With PET-OMAD-S+D3(BJ) (machine-learned potential), we obtain for a neutral S vacancy (site 3 of 3) in Sn4S3Se4Te [Pm] (24-atom cell, from the pure elements) a defect formation energy of 1.8 eV.

Calculations on a neutral Te antisite on the Hf site (11-fold site) in Hf₆PtTe₂ [P31m, No. 157] (27-atom simulation cell, with respect to the elemental phases) with OFR2 (remark: doubtful: it includes the strain energy of another functional's geometry) yield a defect formation energy of 0.9 eV.

Calculations on a neutral Ca-site vacancy in CaYNi₂As₂ [P-3m1, No. 164] (24-atom simulation cell, with respect to the elemental phases) with DFT-r2SCAN yield a defect formation energy of 3.8 eV.

With r²SCAN+SOC, we obtain for a neutral Ti antisite on the W site in Ti₂W [P-3m1, No. 164] (27-atom host supercell, Ti-rich regime) a defect formation energy of 0.3 eV.

With WC, we obtain for a neutral P antisite on the Cr site in CrPO₅ [Cc, No. 9] (28-atom simulation cell, with respect to the elemental phases) (remark: doubtful: it includes the strain energy of another functional's geometry) a defect formation energy of 1.5 eV.

With DFT-r2SCAN, we obtain for a neutral Pt antisite on the Ir site (site 3 of 3) in Mo₂Ir₅Pt [Amm2, No. 38] (32-atom simulation cell, with respect to the elemental phases) a defect formation energy of 0.2 eV.

With DFT-PBEsol, we obtain for a neutral In interstitial in Mg2HfIn [P4/mmm] (32-atom cell, from the pure elements) (remark: doubtful) a defect formation energy of 2.2 eV.

With SCAN+rVV10, we obtain for a neutral O-site vacancy (site 2 of 3) in Sn₃GeO₈ [C222, No. 21] (36-atom simulation cell, with respect to the elemental phases) (remark: doubtful: it includes the strain energy of another functional's geometry) a defect formation energy of 4.3 eV.

With rev-vdW-DF2, we obtain for a neutral S vacancy (3-fold site) in ZrSnS2Se2 [Cc] (24-atom cell, from the pure elements) (remark: doubtful: it includes the strain energy of another functional's geometry) a defect formation energy of 1.5 eV.

Calculations on a neutral Sn interstitial in SnGe5Se3Te3 [Cm] (36-atom cell, from the pure elements) with DFT-HSE06 (remark: doubtful: it includes the strain energy of another functional's geometry) yield a defect formation energy of 2.0 eV.

With DFT-r2SCAN, we obtain for a neutral Hf-site vacancy in Ba₃Hf₂MnO₉ [P-3m1, No. 164] (30-atom simulation cell, with respect to the elemental phases) (remark: doubtful: it includes the strain energy of another functional's geometry) a defect formation energy of 16.5 eV.

Calculations on a neutral Sn vacancy (next to 4 Au and 2 Cu) in Au4CuInSn6 [P1] (24-atom cell, from the pure elements) with SevenNet-l3i5 (machine-learned potential) yield a defect formation energy of 0.9 eV.

With r²SCAN+rVV10, we obtain for a neutral Cd-site vacancy (site 4 of 4) in Cd₇Se₅Te₂ [I-4m2, No. 119] (28-atom simulation cell, with respect to the elemental phases) (remark: doubtful: it includes the strain energy of another functional's geometry) a defect formation energy of 2.7 eV.

Calculations on a neutral Cs-site vacancy in Cs₂N₃Br [P4/mbm, No. 127] (24-atom simulation cell, with respect to the elemental phases) with DFT-PBEsol yield a defect formation energy of 4.1 eV.

Calculations on a neutral B interstitial in Cu6InO8Cl [Fm-3m] (32-atom cell, from the pure elements) with MACE-MPA-0 (machine-learned potential) yield a defect formation energy of -3.2 eV.

Calculations on a neutral Ag-site vacancy (16-fold site) in Pt₇Ag₆ [R-3m, No. 166] (52-atom host supercell, Ag-rich regime) with r²SCAN+SOC (remark: doubtful: it includes the strain energy of another functional's geometry) yield a defect formation energy of 0.9 eV.

Calculations on a neutral Pb vacancy (site 1 of 2) in Pb2CdSSe2 [Imm2] (30-atom cell, from the pure elements) with SevenNet-l3i5 (machine-learned potential) yield a defect formation energy of 1.3 eV.

With DFT-PBEsol, we obtain for a neutral Ni antisite on the Ge site in Ni₅Ge₂ [Cccm, No. 66] (28-atom host supercell, Ni-rich regime) a defect formation energy of 0.5 eV.

With PET-MAD-S 1.6 (machine-learned potential), we obtain for a neutral Mg-site vacancy in MgZr₃N [Pm-3m, No. 221] (35-atom simulation cell, with respect to the elemental phases) a defect formation energy of 2.6 eV.

Calculations on a neutral O interstitial in NbWV2S8 [P3m1] (36-atom cell, from the pure elements) with HSE06+D3(BJ) (remark: doubtful: it includes the strain energy of another functional's geometry) yield a defect formation energy of -0.1 eV.

With optB86b-vdW, we obtain for a neutral Si antisite on the Ge site (site 1 of 2) in Ge₃SiO₈ [C2, No. 5] (24-atom simulation cell, with respect to the elemental phases) (remark: doubtful: it includes the strain energy of another functional's geometry) a defect formation energy of -3.4 eV.

With DFT-PBEsol, we obtain for a neutral Ge-site vacancy (9-fold site) in BaPd₆Ge₄ [P-6m2, No. 187] (33-atom simulation cell, with respect to the elemental phases) a defect formation energy of 2.2 eV.

Calculations on the neutral Ir self-interstitial in BaCaIr₂N₂ [P-4m2, No. 115] (24-atom simulation cell, with respect to the elemental phases) with DFT-HSE06 (remark: doubtful: it includes the strain energy of another functional's geometry) yield a defect formation energy of 3.4 eV.

Calculations on a neutral O-site vacancy (6-fold site) in MgCuO₂ [Cmme, No. 67] (32-atom simulation cell, with respect to the elemental phases) with DFT-HSE06 (remark: doubtful: it includes the strain energy of another functional's geometry) yield a defect formation energy of 3.1 eV.

With rMS-RPBEl, we obtain for a neutral Se-site vacancy (site 1 of 2) in Hg₇Se₂Te₅ [Cm, No. 8] (42-atom simulation cell, with respect to the elemental phases) (remark: doubtful: it includes the strain energy of another functional's geometry) a defect formation energy of 0.9 eV.

Calculations on a neutral N-site vacancy (next to 2 Ga and 2 In) in In₃Ga₂AlN₆ [P2, No. 3] (24-atom simulation cell, with respect to the elemental phases) with DFT-PBEsol (remark: doubtful: it relaxed to a cell whose proportions differ from the given one's by over 8%) yield a defect formation energy of 2.3 eV.

With LAK, we obtain for a neutral Ca-site vacancy in CaGeO₃ [R-3, No. 148] (40-atom simulation cell, with respect to the elemental phases) (remark: doubtful: it includes the strain energy of another functional's geometry) a defect formation energy of 9.2 eV.

Calculations on a neutral Rh antisite on the Mg site in Mg₃Y₃RhCuZn [P3, No. 143] (27-atom simulation cell, with respect to the elemental phases) with DFT-r2SCAN yield a defect formation energy of -0.5 eV.

Calculations on a neutral Ti-on-Mo antisite in TiMoAlN [P-3m1] (32-atom cell, from the pure elements) with DFT-HSE06 (remark: doubtful: it includes the strain energy of another functional's geometry) yield a defect formation energy of -2.7 eV.

With LAK, we obtain for a neutral Ti-site vacancy in Ti₆Ru₇Al₁₆ [Fm-3m, No. 225] (29-atom simulation cell, with respect to the elemental phases) (remark: doubtful: it includes the strain energy of another functional's geometry) a defect formation energy of 2.0 eV.

With DFT-r2SCAN, we obtain for a neutral O-site vacancy (next to 3 Li and 3 Ta) in Li₃TaO₄ [I-43m, No. 217] (32-atom simulation cell, with respect to the elemental phases) a defect formation energy of 6.3 eV.

With DFT-PBEsol, we obtain for a neutral O-site vacancy in Y₉In₃O₂ [P-3m1, No. 164] (28-atom simulation cell, with respect to the elemental phases) a defect formation energy of 6.5 eV.